Simulation summary

Formula, Space group, Case, Functional, Formation energy [eV]
La2BiO2, I4/mmm, "neutral O vacancy, O-rich", r2SCAN meta-GGA, 5.80
Mg2CrTaN4, "P2/m, No. 10", "v_N^0, 2m position at fractional coordinates 0.25, 0, 0.73, under nitrogen-rich conditions", r2SCAN meta-GGA, 2.73